DFT results

Formula; Space group; Case; Theory; Remark; Result
layered lithium niobite; -; Pb(Nb), sublattice concentration 1/8; HSE06; doubtful; computed max. energy gap near EF 0.475 eV
CsTiSe2; C2/c; -; r2SCAN; -; incompressibility 15 GPa
ScAl2Si2; P-3m1; Mn substituting for Sc, 7.14% Mn; PBEsol; -; "spin polarization near EF -4.45 %; total spin moment ms of the cell 3.995 μ_B; largest single-site spin moment (m_max) 3.748 μ_B"
Pb3SnS4; C2/m; -; HSE06; -; computed E_gap 0.5 eV
InGa5AlAs7; R3m; V(As)^0 (site 1 of 7), 42-site supercell, all Δμ = 0 relative to the elemental phases; HSE06; doubtful: it includes the strain energy of another functional's geometry; ΔEf 4.0 eV
Ti4PdS8; C2/m; V(S)^0 (site 2 of 3), 26-site supercell, all Δμ = 0 relative to the elemental phases; PBEsol; -; ΔEf 2.6 eV
Ta2Mo3S10; -; two-dimensional structure; r2SCAN; -; "length of lattice vector a 3.264 Å; cell length b 28.25 Å; height difference Δz between the highest and lowest atoms 3.103 Å"
Sn3Ge5Se5Te3; Pm; V(Ge)^0 (site 2 of 5), 32-atom simulation cell; rVV10; -; largest atomic shift in the host crystal 1.281 Å
cubic perovskite thallium manganese chloride; -; Li(i)^0, 30-atom simulation cell; HSE06; -; "computed max. energy gap near EF 3.872 eV; computed ε(lowest unoccupied) − ε(highest occupied) 0.499 eV; total spin moment ms of the cell 1 μ_B; largest single-site spin moment (m_max) 4.556 μ_B"
RhPd; -; slab model of the (0001) surface, film thickness ca. 9 Å, {0001} surface in the underlying hexagonal setting, Ni substitution at the outermost Pd positions; r2SCAN; -; "DOS near EF (about ±0.2 eV) 1.187 states/eV per atom; spin polarization near EF -59.13 %; largest single-site spin moment (m_max) 1.078 μ_B"
Pd3AuZn4; P4/mmm; Cu substituting for Au, 1 in 4; r2SCAN; -; substitution energy E_sub 0.3 eV
HfTa4C3N; Cm; -; r2SCAN; -; "average distance from N to its 6 nearest neighbors 2.230 Å; average distance from C to its 6 nearest neighbors 2.213 Å"
antifluorite lithium oxide; -; (110) surface plane, 8.1 Å thick; HSE06; -; surface energy γ 1.0 J/m²
sodium yttrium oxide; C2/c; H(i)^0, 32-atom simulation cell; LDA; -; "total spin moment ms of the cell 0.938 μ_B; largest single-site spin moment (m_max) 0.330 μ_B"
Pb4SSe2Te; R3m; -; PET-OMat-S (machine-learned potential); -; min. optical phonon freq. at Γ (imag. as negative) 17.89 cm-1
NbCu2; P6/mmm; (11-20) surface plane, 6.4 Å thick; PET-OMAD-S (machine-learned potential); -; surface energy γ 2.1 J/m²